diamond (carbon), beryllium–aluminum defect pair (Be_C–Al_C), charge +1, spin 1, about C3v symmetry, nucleus: C with 4 C at 1.53 to 1.54 Å, 2.42 Å from the atom with the most spin, mean of 6 alike by DFT-HSE06 → isotropic ¹³C hyperfine coupling a 7.24 MHz, axial ¹³C hyperfine coupling b (A∥ = a + 2b) 2.42 MHz, net spin on the atom (in its Voronoi cell) 0.033 electrons, net s spin on the atom (in its PAW sphere) 0.003 electrons, net p spin on the atom (in its PAW sphere) 0.024 electrons
4H-silicon carbide (P6_3mc, no. 186), magnesium–magnesium defect pair (Mg_Si–Mg_Si), 4H polytype, charge -1, spin 3/2, on the hexagonal site of Si and the quasi-cubic site of Si, about C1 symmetry, nucleus: C with 3 Si at 1.82 to 1.84 Å and 1 Mg at 2.10 Å, 3.21 Å from the atom with the most spin by DFT-HSE06 → isotropic ¹³C hyperfine coupling a 9.31 MHz, axial ¹³C hyperfine coupling b (A∥ = a + 2b) 5.80 MHz, net spin on the atom (in its Voronoi cell) 0.183 electrons, net s spin on the atom (in its PAW sphere) 0.007 electrons, net p spin on the atom (in its PAW sphere) 0.104 electrons